## Sc3MgCu2 (space group P4/mmm)
r2SCAN meta-GGA results
Bader partial charge averaged over Sc sites: 1.33 e
Bader partial charge averaged over Mg sites: -0.14 e
Bader partial charge averaged over Cu sites: -1.92 e